Computed values

formula & space group & theory & result \\
\hline
cesium sodium vanadium chloride (Cs2NaVCl6) & Fm-3m, #225 & r²SCAN+U+rVV10 & mean Bader basin volume (Cs) 35.5 Å³; mean Bader basin volume (Na) 8.8 Å³; mean Bader basin volume (V) 9.3 Å³; mean Bader basin volume (Cl) 30.2 Å³ \\
La-Ni-Pt-Ga compound La2NiPt4Ga3 & P-4m2, #115 & r2SCAN & mean Bader basin volume (La) 20.7 Å³; mean Bader basin volume (Ni) 13.6 Å³; mean Bader basin volume (Pt) 23.2 Å³; mean Bader basin volume (Ga) 13.8 Å³ \\
lithium yttrium actinium selenide (Li3YAc2Se6) & C2/m, #12 & r²SCAN+rVV10 & mean Bader basin volume (Li) 4.1 Å³; mean Bader basin volume (Y) 15.3 Å³; mean Bader basin volume (Ac) 25.0 Å³; mean Bader basin volume (Se) 37.0 Å³ \\
cesium copper zirconium selenide (CsCuZrSe3) & Cmcm, #63 & r²SCAN+rVV10 & mean Bader basin volume (Cs) 35.2 Å³; mean Bader basin volume (Cu) 13.8 Å³; mean Bader basin volume (Zr) 13.4 Å³; mean Bader basin volume (Se) 31.9 Å³ \\
Ca-Ir-Pt-Zn compound Ca2IrPtZn & Imm2, #44 & r2SCAN & mean Bader basin volume (Ca) 13.6 Å³; mean Bader basin volume (Ir) 28.9 Å³; mean Bader basin volume (Pt) 28.7 Å³; mean Bader basin volume (Zn) 17.6 Å³ \\
potassium cerium yttrium sulfide (K3Ce2YS6) & C2/m, #12 & r²SCAN+rVV10 & mean Bader basin volume (K) 21.1 Å³; mean Bader basin volume (Ce) 20.5 Å³; mean Bader basin volume (Y) 14.8 Å³; mean Bader basin volume (S) 34.5 Å³ \\
Co-Ni-Rh compound CoNi3Rh3 & P63/m, #176 & r2SCAN & mean Bader basin volume (Co) 10.2 Å³; mean Bader basin volume (Ni) 10.6 Å³; mean Bader basin volume (Rh) 14.5 Å³ \\
Cr-Mn-Rh compound Cr3MnRh4 & I4/mmm, #139 & r2SCAN & mean Bader basin volume (Cr) 10.4 Å³; mean Bader basin volume (Mn) 10.7 Å³; mean Bader basin volume (Rh) 16.8 Å³ \\